DFT results

Calculations on an ordered monolayer of the carboxylic acid C12H24O2 (R-COOH → RCOO* + ½ H2, R = undecyl) on clean Ag(111) with r²SCAN+rVV10 on rev-vdW-DF2 geometries (remark: this kind of calculation missed its lab check) yield a grafting density giving the lowest per-molecule energy (of 3.97, 4.63 and 5.56) of 5.56 molecules/nm².
Calculations on a free-standing (110) film of 12 cation layers cut from anatase (I41/amd) TiO2 (with 1 HF taken up on each face per 25 Å² cell) with one-shot HSE06 on r²SCAN+rVV10 orbitals and geometries (remark: not checked against measurements; sensitive to the arrangement of H) yield an ionisation energy minus that of the adsorbate-free film (taken from the bulk valence band edge, mean of both sides) of 1.92 eV.